Calculated properties

Compound & Symmetry & Theory & Reflectance dip wavelength [nm] & Reflectance at the dip [%] \\
\hline
monoclinic Ba$_{2}$Pt$_{6}$GaSn & C2/m & r2SCAN meta-GGA & 740 & 51 \\